Compound; Symmetry; System; Functional; Remark; Enthalpy of formation [eV per atom]; experimental value
Cu1 Ga1 Hg2 Se4; #40; -; mBEEF; doubtful: it includes the strain energy of another functional's geometry; -0.3; -
NiSe2; Pbca; -; OFR2; doubtful: it includes the strain energy of another functional's geometry; -0.3; NiSe2 (Pa-3): formation enthalpy -115.5 kJ/mol, or -0.399 eV/atom (298.15 K, direct reaction calorimetry)
La3GeN2; I4/mmm; -; RPA@r2SCAN; -; -0.9; -
Ag1 Cu1 Nb1 W1; #25; -; LDA; -; 0.4; -
Al3 As3 B5 N5; #156; -; mBEEF; -; -0.4; -
Se8 Ta3 W1; #187; -; LDA; -; -0.8; -
ordered InP₀.₃₇₅Sb₀.₆₂₅; #8; Cm order with 54% unlike pairs; GGA-PBEsol; -; -0.1; -
Ag2 Al1 Ba1 Mg1; #119; -; r²SCAN; -; -0.2; -
Co5 Pt1 Ti1 W1; #25; -; PET-OMat-S (machine-learned potential); -; -0.3; -
Cu7 Ni1; #225; -; BEEF-vdW; doubtful: it includes the strain energy of another functional's geometry; 0.0; -
Bi3S4; R-3m; -; HSE06+D3(BJ); -; -0.4; -
In2B2PSb3; P-4m2; -; TPSS; doubtful: it includes the strain energy of another functional's geometry; 0.3; -
Cs1 F6 Rb2 Ru1; #225; -; r²SCAN; -; -2.5; -
Na2TeF6; P-31m; P-31m order with 33% unlike pairs; MS2; -; -1.9; -
P1 Te1; #63; -; RPA@r2SCAN; -; 0.4; -
Ge1 La1 Zn1; #194; -; WC; -; -0.7; -
Ag1 Al1 Ru3 Ta3; #25; -; r2SCAN+SOC; -; -0.1; -
Pb3Hg2S3Te2; I-4m2; -; r²SCAN; -; -0.3; -
Ge1 Ni5 Si1; #123; -; PET-OMat-S (machine-learned potential); -; -0.3; -
Li5 O4 Sb1; #12; -; r²SCAN; -; -1.8; -
Nb4Ir3Pt; P2/m; -; r²SCAN; -; -0.6; -
Pb1 S1 Sn1 Te1; #160; -; GGA-PBEsol; -; -0.4; -
ordered Mg₁.₅Cd₀.₅Hf₂Au₃; #6; -; rVV10; -; -0.3; -
As1 In4 N1 P2; #156; -; r²SCAN; -; -0.2; -